Computed values

Crystal & System & Method & Remark & net spin magnetization summed over all Ga sites [electrons] & net spin magnetization summed over all N sites [electrons] & net spin magnetization summed over all Sn sites [electrons] \\
\hline
hexagonal GaN & $\mathrm{Sn_{Ga}}$-$\mathrm{V_{Ga}}$, charge +1, spin 3/2, about Cs symmetry & DD-PBE0 on HSE06 geometries & the ground state is unsure & -0.02 & 3.02 & 0.00 \\